Computed values

| formula | symmetry | system | theory | remark | result |
|---|---|---|---|---|---|
| B2 GaRu (1 0 0) | Pm3̄m | terminated by half a plane of Ga, with Ru beneath | DFT (r2SCAN) | - | perpendicular relaxation of the outermost gallium atoms away from the slab's central plane -0.25 angstrom |
| marcasite-type RuSb₂ | Pnnm | neutral Sb vacancy (V(Sb)), μ_Sb at the Sb-rich limit | DFT (r2SCAN) | - | energy of formation 3.40 eV |
| SnF₃ (1 0 0) | Fm3̄m | F-terminated, with Sn₂F₄ beneath, from the bulk band edges | DFT (r2SCAN) | - | electron affinity (EA) 4.48 eV |
| B2 CoFe | Pm3̄m | single phosphorus impurity atom | DFT (r2SCAN) | it replaces Fe; with a chemical potential of -0.43 eV for the replaced atom | ΔH_sol (elemental solute reference) -0.52 eV |
| TeSeO4 | Cc | (010) surface, ending in O over TeO2, from the bulk band edges | hybrid DFT (HSE06) | - | electron affinity (EA) 3.74 eV |
| Cu2ZnSnSe3S | P1 | Sn vacancy | r²SCAN with HSE06 band edges | further charges may be stable | number of unpaired electrons in the +2 charge state 0.00; number of unpaired electrons in the +1 charge state 1; number of unpaired electrons in the -2 charge state 0.00 |
| Ag₂Te₄O₁₁ (1 0 0) | P1̄ | terminated by O (out of AgTeO₄), with half a plane of Ag₂Te₂, O, O, AgTeO₃ (out of AgTeO₄) and 3 O beneath, from the bulk band edges | DFT (r2SCAN) | - | VBM depth below vacuum 6.14 eV |
| zircon (ZrSiO₄) | - | La–N defect pair (La(Zr)–N(O)) | hybrid DFT (HSE06) | - | binding energy (E_F = E_v + E_g/2, positive if bound) -0.62 eV; binding energy (Fermi level at the host's own trapped electron's level, positive if bound) -0.62 eV; binding energy (neutral pair from neutral constituents, positive if bound) 1.38 eV |